splitting of chemisorbed HBr into bromine and hydrogen adatoms on Mo(110) pre-covered by bromine at 3.6 atoms/nm², 1.12 nm² cell | harmonic transition-state theory on RPBE//rev-vdW-DF2 (remark: the saddle is mainly another motion than the bond's breaking) | 300 °C reverse rate constant per site at unit coverages, log10(k/s⁻¹): -6.3
the reaction CH2CC* → CHCC* + H* on Si-terminated NbSi2(10-12) | harmonic transition-state theory on r²SCAN+rVV10//rev-vdW-DF2 (remark: the same calculation in rev-vdW-DF2 missed its lab check on barriers; the surface itself rearranges) | 300 °C reverse rate constant per site at unit coverages, log10(k/s⁻¹): 2.5
surface dissociation step Si2(ad) → 2 Si(ad) on ruthenium(0001) | harmonic transition-state theory on optB88-vdW//rev-vdW-DF2 (remark: the same calculation in rev-vdW-DF2 missed its lab check on barriers) | 300 °C reverse rate constant per site at unit coverages, log10(k/s⁻¹): 9.5
dissociation of SiCl2I2* into SiClI2* and Cl* on Si-terminated hexagonal MoSi2(10-11) | harmonic transition-state theory on RPBE//rev-vdW-DF2 (remark: the surface itself rearranges; an earlier saddle may be higher) | 300 °C reverse rate constant per site at unit coverages, log10(k/s⁻¹): 2.0
reaction Mo((CH3)3CN)(NH)* → Mo((CH3)3CNH)N* on Mo/N-terminated β-Mo2N(001) | harmonic transition-state theory on optB88-vdW//rev-vdW-DF2 (remark: the same calculation in rev-vdW-DF2 missed its lab check on barriers) | log10(k_rev/s⁻¹) at 300 °C: -4.3
decomposition of surface-bound SiH2F to surface-bound SiHF and hydrogen adatom on Rh(211) | harmonic transition-state theory on rev-vdW-DF2 (remark: this method missed its lab check on barriers) | 300 °C reverse rate constant per site at unit coverages, log10(k/s⁻¹): 6.4
surface reaction SiH(ads) → H(ads) + Si(ads) on Si-terminated C54-phase TiSi2(111) | harmonic transition-state theory on r²SCAN+rVV10//rev-vdW-DF2 (remark: the same calculation in rev-vdW-DF2 missed its lab check on barriers; the surface itself rearranges) | 300 °C reverse rate constant per site at unit coverages, log10(k/s⁻¹): 9.0
AlH(CH3)2Br* → AlH(CH3)Br* + CH3* on Al-terminated γ-TiAl(110) | harmonic transition-state theory on optB88-vdW//rev-vdW-DF2 (remark: the same calculation in rev-vdW-DF2 missed its lab check on barriers; further bonds break past the saddle) | 300 °C reverse rate constant per site at unit coverages, log10(k/s⁻¹): 8.4